* CrGaAl2 in I4/mmm, Fe substituting for Cr, 1 in 8: DFT (r2SCAN) length of lattice vector a 3.792 angstrom, c lattice constant 8.074 angstrom, mean dopant–neighbour distance over the 12 closest atoms 2.739 angstrom, per-atom volume change ΔV/V<sub>0</sub> -0.784 %
* CaLa<sub>2</sub>Au<sub>6</sub> in P6/mmm: DFT (PBEsol) stiffness matrix element C33 61.21 GPa, stiffness matrix element C44 18.73 GPa, maximum zone-centre phonon frequency ω<sub>max</sub> of the modelled cell 149.9 1/cm, polycrystalline Poisson's ratio ν (Hill average) 0.413, longitudinal sound velocity v<sub>l</sub> (polycrystalline) 2.801 km s⁻¹, polycrystalline transverse sound velocity 1.077 km s⁻¹